With r²SCAN with HSE06 band edges, we obtain for an O atom occupying a Se lattice site in zincblende zinc monoselenide (#216) (μ$_{i}$ = μ$_{i}$(pure element) for every species) (remark: not checked against measurements) a formation energy with Fermi level in mid gap of -0.47 eV and a most stable charge with Fermi level in mid gap of 0.00 e.
With PBEsol ΔSCF on r²SCAN+rVV10 geometries, we obtain for a C atom (in C2H3O; bonded to O and C, and to Ta of the surface) of reacted acetic acid (split into C2H3O (on Ta) and OH (on Ta)) on distorted cubic TaN(100) without adsorbates (coverage 0.65 × 10¹⁴ cm⁻²) (remark: its lab check passed, but had no case like this; the thin slab distorts; the surface is metastable, as it has a lower form; the slab is probably too thin, so it may be 0.4 eV off; other products may be lower) a core-level C 1s binding energy (from the Fermi level, calibrated to one measured line) of 284.60 eV.
Calculations on one impact of a neutral 15 eV Ar atom on MoS$_{2}$ (monolayer) (incidence along the surface normal, impact parameters of 1.44 Å and 1.89 Å with respect to two first-layer S atoms, surface temperature 0 K, depth counted downward from the top host atom) with r²SCAN molecular dynamics (remark: one trajectory, not a mean) yield a kinetic energy of the slab (at 1.3 fs) of 0.00 eV, a kinetic energy of the slab (at 8.9 fs) of 0.00 eV, a kinetic energy of the slab (at 16.6 fs) of 0.01 eV, a kinetic energy of the slab (at 24.8 fs) of 0.28 eV, a kinetic energy of the slab (at 32.7 fs) of 1.55 eV and a kinetic energy of the slab (at 38 fs) of 2.52 eV.
With r²SCAN+rVV10, we obtain for the reaction O-H* + Mo(PhEt)2 → O-Mo(PhEt)(PhEt·H)* (Mo(PhEt)2 = bis(ethylbenzene)molybdenum) on amorphous TiO2 with 4.1 OH per nm² (1.46 nm² cell) (remark: not checked against measurements; a structure isn't fully relaxed; one patch of a glass that a learned potential made) a reaction energy (from the separated reactants to the adsorbed products) of -1.37 eV.
Calculations on the surface step NH$_{3}$* + Cl* → NH$_{2}$* + HCl* on the Al/Sc-terminated (111) face of Al$_{3}$Sc with rev-vdW-DF2 (remark: this method missed its lab check) yield an activation barrier from the separately adsorbed reactants of 1.51 eV.
With PBE0-D3(BJ) on r²SCAN+rVV10 geometries, we obtain for one Ne atom in amorphous SiOCN containing 11 atomic percent hydrogen (modeled as Si$_{40}$O$_{40}$N$_{18}$C$_{10}$H$_{14}$) (at the limiting constriction of one cell, ringed by 11 Si, 2 C, 2 N and 7 O atoms, centre 2.25 Å from the nearest atom of the unperturbed matrix, nearest contact Ne–H at 2.30 Å) (remark: not checked against measurements; the glass is a bond-switching model; the top is approximate, as no saddle converged) a barrier to permeation (highest point of the easiest path through the glass, relative to the free gas) of 0.04 eV and a barrier to diffusion (highest point of the easiest path through the glass, relative to the lowest site) of 0.13 eV.
Calculations on interstitial hydrogen near the interface between amorphous ZrO$_{2}$ and the underlying amorphous Al$_{2}$O$_{3}$ (site in a-ZrO$_{2}$ at 2.8 Å from interface no. 1, bound to 1 O in the +1 state and to 2 Zr in the -1 state) with TASK (remark: one site in one model; the H stays a proton, with its electrons on the stack's own atoms; its depth differs with its charge; the same calculation in HSE06 missed its lab check) yield an effective correlation energy U (charge 0) of -1.48 eV.
With HISS, we obtain for interstitial hydrogen in amorphous indium zinc oxide (In:Zn = 2:1) (168-atom cell, configuration 3) (remark: a learned potential made the glass; not checked against measurements) a transition level below conduction band (+1/-1, between each charge's most stable site, counting only the hydride at -1) of -1.07 eV and a transition level below conduction band (+1/-1, between each charge's most stable site) of -0.56 eV.
Calculations on an O atom (bonded to 3 Ga; 3.30 Å from the defect) at an O vacancy (charge 0; the missing O was bonded to 3 Ga; nearest metals Ga at 1.2 Å, Ga at 1.9 Å, Ga at 2.5 Å, Ga at 3.3 Å and Ga at 3.4 Å) in Ga$_{2}$O$_{3}$ in the amorphous state with HSE06 on r²SCAN geometries (remark: such values missed their lab check; a learned potential made the glass; includes a lasting rearrangement of the glass) yield a quadrupole coupling C_Q of ¹⁷O of 5.63 MHz.
Calculations on the reaction CH3(g) + H* → CH4(g) (abstraction by a radical) at a surface C atom on H-covered (000-1) surface of 4H-SiC (lateral cell area of 0.98 nm²) with HSE06-D3(BJ)//r²SCAN+rVV10 (remark: not checked against measurements) yield an adsorption energy before reaction (negative if bound) of -0.14 eV, a reaction energy (from the separated reactants to the separated products) of -0.29 eV, a reaction energy (from the separated reactants to the adsorbed products, before desorption) of -0.46 eV and a desorption energy of the gaseous product of 0.17 eV.
Calculations on a surface Mo atom (bonded to 10 Mo, and to S of the adsorbate; 0.1 Å above the adsorbate-free surface's top heavy atom; one of 2 alike) beside intact adsorbed H2S on adsorbate-free Mo (110) facet (coverage 0.89 × 10¹⁴ cm⁻²) with PBEsol ΔSCF on r²SCAN+rVV10 geometries (remark: at best metastable, as a reacted form is lower) yield a core-level Mo 3d5/2 binding energy (from the Fermi level, calibrated to one measured line) of 227.71 eV and a core-level Mo 3d5/2 binding-energy shift (relative to the substrate's own line) of -0.19 eV.
With r²SCAN+rVV10, we obtain for Hf-substituted rutile TiO$_{2}$ (1 Hf_Ti per 8-f.u. cell) ((101) epi layer, fully strained to RuO$_{2}$, sp. gr. P-1) (remark: not checked against measurements; for one orientation of the dopants) a share of O in the valence band edge of 0.98, a share of Ti in the conduction band edge of 0.94 and a share of O in the conduction band edge of 0.05.